First-principles data

Compound	Symmetry	Case	Theory	Remark	Defect formation energy [eV]
Ge4SiC	I-4m2	neutral Si-on-Ge antisite (next to 2 Ge and 2 Si), 30-atom cell, from the pure elements	AM05	doubtful: it includes the strain energy of another functional's geometry	-0.11
monoclinic ordered In0.4Al0.6P0.4As0.6	Cm	neutral Al on the P site (next to 4 Al), vs. pure elements, 30 atoms/cell	PET-OMat-S (machine-learned potential)	-	3.45